Calculated properties

DFT (PBE) run on ordered GaSe0.5S0.5 in P63mc, sheet, 1-layer (remark: doubtful: it includes the strain energy of another functional's geometry) finished: heat of formation = -0.61 eV atom⁻¹
DFT (PBE) run on InGa4As3Sb2 in Imm2, (010) surface, 4.3 Å film finished: γ_surf = 0.38 J m⁻²
DFT (PBE) run on Ni3IrSi4 in Pm, neutral Ir-on-Ni antisite (site 2 of 3), 32-atom cell finished: average DOS within approximately ±0.4 eV of the Fermi level = 0.279 states/eV per atom
PET-MAD-S 1.6 (machine-learned potential) run on ordered Na0.75Li0.25F in Pm-3m finished: atomic volume = 11.4 Å³/atom
DFT (PBE) run on WRuO4, (100) film, about 10 Å thick ({110} on the underlying tetragonal axes) finished: average DOS within approximately ±0.2 eV of the Fermi level = 0.635 states/eV per atom
PET-OMat-S (machine-learned potential) run on In2GaAlN4 in P3m1, neutral In-on-Ga antisite (site 2 of 2), 48-atom cell, from the pure elements finished: ΔEf = 0.92 eV
DFT (PBE) run on β-Si3N4, neutral V_Si, nitrogen-rich, 42 atoms/cell (remark: doubtful: it includes the strain energy of another functional's geometry) finished: ΔEf = 8.38 eV
SevenNet-l3i5 (machine-learned potential) run on GaVC2 in P3m1 finished: atomic volume = 11.7 Å³/atom